r2SCAN+rVV10 run on hydroxylated α-Al2O3(0001) (15.3 bridging OH/nm²), In atom (bonded to 3 Cl, and to 2 O of the surface) of intact adsorbed InCl3, coverage 0.73 per nm² finished: shortest bond length In-Cl = 2.40 Å, longest bond length In-Cl = 2.44 Å, shortest bond length In-O (to the surface) = 2.26 Å, longest bond length In-O (to the surface) = 2.28 Å, height above the adsorbate-free surface's top heavy atom = 1.8 Å